Simulation summary

Q: What does r2SCAN+rVV10 give for ZnInAsTe (Pmn2_1, #31)?
A: The D_calc is 5.65 g cm⁻³, the signed distance to the hull of all other phases (positive above) is 8 meV per atom and the atomisation energy per atom is 2.91 eV/atom.

Task: estimate the r²SCAN result for ScAlN2 (Pmc21).
Answer: D_calc 3.42 g cm⁻³, signed distance to the hull of all other phases (positive above) 197 meV per atom and atomisation energy per atom 6.01 eV/atom

Task: estimate the r2SCAN+U result for lithium chromium titanate (P4_322, #95).
Answer: D_calc 3.94 g cm⁻³ and signed distance to the hull of all other phases (positive above) -10 meV per atom

Task: estimate the r²SCAN result for ScNiGe (Pnma, #62).
Answer: D_calc 6.34 g cm⁻³, signed distance to the hull of all other phases (positive above) -59 meV per atom, atomisation energy per atom 5.04 eV/atom and N(EF) 0.43 per eV per atom

Task: estimate the r²SCAN result for Rb4In2S5 (P-1).
Answer: D_calc 3.43 g cm⁻³, signed distance to the hull of all other phases (positive above) 3 meV per atom and atomisation energy per atom 3.29 eV/atom

Task: estimate the HSE06 result for BiHg8Cd7O16 (C2/m, #12).
Answer: D_calc 8.70 g cm⁻³ and signed distance to the hull of all other phases (positive above) 34 meV per atom

Q: What does r2SCAN+rVV10 give for Ag2GeTeS2 (Imm2)?
A: The D_calc is 5.35 g cm⁻³, the signed distance to the hull of all other phases (positive above) is 37 meV per atom and the atomisation energy per atom is 3.38 eV/atom.

Q: What does r²SCAN give for Cu4Hg8PtGa3S16 (I-4)?
A: The D_calc is 6.54 g cm⁻³, the signed distance to the hull of all other phases (positive above) is 70 meV per atom and the atomisation energy per atom is 2.90 eV/atom.

Task: estimate the r2SCAN+rVV10 result for LaGeS3 (P2_1/c, #14).
Answer: D_calc 4.34 g cm⁻³, signed distance to the hull of all other phases (positive above) 25 meV per atom and atomisation energy per atom 4.96 eV/atom

Task: estimate the r2SCAN+rVV10 result for Cs2Na2As (R-3m).
Answer: D_calc 2.64 g cm⁻³, signed distance to the hull of all other phases (positive above) 42 meV per atom, atomisation energy per atom 1.75 eV/atom and N(EF) 0.28 per eV per atom

Task: estimate the r2SCAN+rVV10 result for Ag3SnSe4 (I-42m, #121).
Answer: D_calc 5.89 g cm⁻³, signed distance to the hull of all other phases (positive above) 48 meV per atom, atomisation energy per atom 3.17 eV/atom and N(EF) 0.66 per eV per atom

Q: What does r2SCAN+rVV10 give for BaPbI4 (C2/m, #12)?
A: The D_calc is 5.04 g cm⁻³, the signed distance to the hull of all other phases (positive above) is 61 meV per atom and the atomisation energy per atom is 3.21 eV/atom.

Task: estimate the r2SCAN+D4 result for AsSe2 (C2, #5).
Answer: D_calc 4.78 g cm⁻³ and signed distance to the hull of all other phases (positive above) 15 meV per atom

Q: What does r²SCAN give for TiWNi6 (P-6m2)?
A: The D_calc is 10.54 g cm⁻³, the signed distance to the hull of all other phases (positive above) is 23 meV per atom, the atomisation energy per atom is 5.32 eV/atom and the N(EF) is 0.40 per eV per atom.

Task: estimate the r2SCAN+rVV10 result for BiGe2Te4 (C2/m, #12).
Answer: D_calc 6.62 g cm⁻³, signed distance to the hull of all other phases (positive above) 112 meV per atom, atomisation energy per atom 3.00 eV/atom and N(EF) 0.36 per eV per atom

Task: estimate the r²SCAN result for Hf24CrGe15 (Imm2, #44).
Answer: D_calc 11.98 g cm⁻³, signed distance to the hull of all other phases (positive above) 41 meV per atom, atomisation energy per atom 6.05 eV/atom and N(EF) 0.60 per eV per atom

Q: What does r²SCAN give for SiSeS (P2_1/c, #14)?
A: The D_calc is 2.87 g cm⁻³, the signed distance to the hull of all other phases (positive above) is 8 meV per atom and the atomisation energy per atom is 4.02 eV/atom.
As measured, SiSeS (phase not stated) has a density of 2.63 g/cm³ (orthorhombic, shock-synthesised).

Q: What does r2SCAN+U+rVV10 give for CuMn2O5 (C2/c, #15)?
A: The D_calc is 5.43 g cm⁻³ and the signed distance to the hull of all other phases (positive above) is 75 meV per atom.

Task: estimate the r²SCAN result for NiFeV4O12 (C2).
Answer: D_calc 3.59 g cm⁻³, signed distance to the hull of all other phases (positive above) 21 meV per atom and atomisation energy per atom 5.72 eV/atom

Task: estimate the r2SCAN+rVV10 result for Sb4Se3S3 (P2_1/m, #11).
Answer: D_calc 5.16 g cm⁻³, signed distance to the hull of all other phases (positive above) 1 meV per atom and atomisation energy per atom 3.15 eV/atom

Q: What does r2SCAN+rVV10 give for silicon monotelluride (Cmc2_1, #36)?
A: The D_calc is 4.50 g cm⁻³, the signed distance to the hull of all other phases (positive above) is 59 meV per atom and the atomisation energy per atom is 3.67 eV/atom.

Q: What does r²SCAN give for Hf3Ni5 (Cmcm, #63)?
A: The D_calc is 11.98 g cm⁻³, the atomisation energy per atom is 5.75 eV/atom and the N(EF) is 0.63 per eV per atom.

Task: estimate the r²SCAN result for Ba4Hf3O10 (I4/mmm, #139).
Answer: D_calc 7.87 g cm⁻³, signed distance to the hull of all other phases (positive above) 0 meV per atom and atomisation energy per atom 6.85 eV/atom

Q: What does r2SCAN+rVV10 give for sodium hexafluoroindate (P2_1/c, #14)?
A: The D_calc is 3.80 g cm⁻³, the signed distance to the hull of all other phases (positive above) is -19 meV per atom and the atomisation energy per atom is 4.11 eV/atom.

Q: What does r²SCAN give for nickel chromite (I4_1md, #109)?
A: The D_calc is 5.28 g cm⁻³, the signed distance to the hull of all other phases (positive above) is 30 meV per atom and the atomisation energy per atom is 5.32 eV/atom.
As measured, NiCr2O4 (spinel, Fd-3m) has a density of 5.27 g/cm³.

Task: estimate the r²SCAN result for BaNdInO4 (P2_1/c, #14).
Answer: D_calc 6.83 g cm⁻³ and signed distance to the hull of all other phases (positive above) -11 meV per atom

Task: estimate the r²SCAN result for NaHo9Si6O26 (P3, #143).
Answer: D_calc 6.91 g cm⁻³ and signed distance to the hull of all other phases (positive above) 5 meV per atom

Q: What does r²SCAN give for SrAcCrO4 (I4mm)?
A: The D_calc is 7.39 g cm⁻³, the signed distance to the hull of all other phases (positive above) is -5 meV per atom and the atomisation energy per atom is 6.01 eV/atom.

Q: What does r2SCAN+rVV10 give for Sc4SbTe4 (C2/m, #12)?
A: The D_calc is 5.44 g cm⁻³, the signed distance to the hull of all other phases (positive above) is 6 meV per atom, the atomisation energy per atom is 4.67 eV/atom and the N(EF) is 0.30 per eV per atom.

Q: What does r2SCAN+rVV10 give for Ruddlesden-Popper Ba2ZrO4?
A: The D_calc is 6.07 g cm⁻³, the signed distance to the hull of all other phases (positive above) is -8 meV per atom and the atomisation energy per atom is 6.55 eV/atom.

Q: What does r²SCAN give for Ti16ReC8As7 (P-6m2)?
A: The D_calc is 6.17 g cm⁻³, the signed distance to the hull of all other phases (positive above) is 110 meV per atom, the atomisation energy per atom is 6.00 eV/atom and the N(EF) is 0.52 per eV per atom.

Q: What does r²SCAN give for MnCo6Al5 (Cmmm, #65)?
A: The D_calc is 6.58 g cm⁻³, the signed distance to the hull of all other phases (positive above) is 16 meV per atom, the atomisation energy per atom is 4.59 eV/atom and the N(EF) is 0.37 per eV per atom.